First-principles data

| Crystal | Space group | Functional | Result |
|---|---|---|---|
| TaV2Se2S4 | P3m1 | r2SCAN+rVV10 | site moments (Ta) 0.35 μB |
| CsLiRu2O8 | C2/m | r2SCAN | site moments (Ru) 0.39 μB |
| MnPd2Pt9 | P4/mmm | r2SCAN | site moments (Mn) 4.09 μB; site moments (Pd) 0.05 μB |
| EuAgSb | P63/mmc | r2SCAN+rVV10 | site moments (Eu) 6.90 μB; site moments (Sb) -0.05 μB |
| MnSnTe4 | P2/m | r2SCAN+rVV10 | site moments (Mn) 3.66 μB |
| Ag3ReI2Br6 | C2/m | r2SCAN+rVV10 | site moments (Re) 1.65 μB; site moments (I) -0.06 μB |
| Fe6Zn2B | Fm-3m | r2SCAN | site moments (Fe) 2.48 μB; site moments (Zn) -0.11 μB; site moments (B) -0.26 μB |
| Ni4PdPt4 | I4/mmm | r2SCAN | site moments (Ni) 1.01 μB; site moments (Pd) 0.15 μB; site moments (Pt) 0.24 μB |